{"compound": "orthorhombic ordered Rb0.5Cs0.5Au2As0.25P0.75", "space_group": "C222", "method": "r2SCAN", "E_f [eV atom⁻¹]": -0.5}
{"compound": "orthorhombic Ga2GeO5", "space_group": "Cmcm", "method": "SevenNet-l3i5 (machine-learned potential)", "E_f [eV atom⁻¹]": -1.7}
{"compound": "tetragonal ScNb2Si2", "space_group": "P4/mbm", "method": "PBEsol", "E_f [eV atom⁻¹]": -0.8}
{"compound": "orthorhombic ordered Ba0.5Sr0.5PtPb3", "space_group": "Amm2", "method": "PET-OMat-S (machine-learned potential)", "E_f [eV atom⁻¹]": -0.4}
{"compound": "Ti2Ru6B", "space_group": "Fm-3m", "method": "HSE06", "remark": "doubtful: it includes the strain energy of another functional's geometry", "E_f [eV atom⁻¹]": -0.4}
{"compound": "tetragonal CaMgAg4Au", "space_group": "I-4m2", "method": "r2SCAN+D3(BJ)-ATM+SOC", "E_f [eV atom⁻¹]": -0.3}
{"compound": "trigonal YInSe3", "space_group": "P3m1", "method": "rSCAN", "remark": "doubtful: it includes the strain energy of another functional's geometry", "E_f [eV atom⁻¹]": -1.4}
{"compound": "tetragonal Nb4NiP", "space_group": "P4/mcc", "method": "PET-OMat-S (machine-learned potential)", "E_f [eV atom⁻¹]": -0.4}
{"compound": "HfTiNbTe6", "space_group": "Cm", "method": "rVV10", "E_f [eV atom⁻¹]": -0.6}
{"compound": "cubic TiNbWAl", "space_group": "F-43m", "method": "PET-OMat-S (machine-learned potential)", "E_f [eV atom⁻¹]": -0.2}
{"compound": "tetragonal Zr2MoAu", "space_group": "P4/mmm", "method": "r2SCAN", "E_f [eV atom⁻¹]": -0.4}
{"compound": "Y4N2STe2", "space_group": "C2/m", "method": "MS1", "remark": "doubtful: it includes the strain energy of another functional's geometry", "E_f [eV atom⁻¹]": -1.8}